r²SCAN with half a core hole run on InGaZnO₄ in the amorphous phase, O atom (neighbours Zn at 1.94 Å (which has 4 O), Zn at 2.04 Å (4 O), In at 2.16 Å (5 O), In at 2.17 Å (6 O); 3.98 Å from the defect) at an O vacancy (charge 0; the missing O was bonded to 1 In, 1 Ga and 1 Zn; nearest metals Zn at 1.6 Å, Ga at 1.9 Å, In at 1.9 Å, Ga at 2.6 Å and Ga at 3.0 Å), broadened by 1 eV, energy scale aligned to the experimental peak of ZnO (remark: such values missed their lab check; a learned potential made the glass) finished: oxygen K-edge XAS onset (0.25 Mb cross-section threshold) = 531.53 eV, O K-edge XAS centroid (528–548 eV) = 538.90 eV, O K-edge XAS peak position (1st of 3 peaks) = 533.9 eV, photon energy of O K-edge absorption peak 2 of 3 = 538.4 eV, O K-edge absorption peak energy (3rd of 3 peaks) = 542.0 eV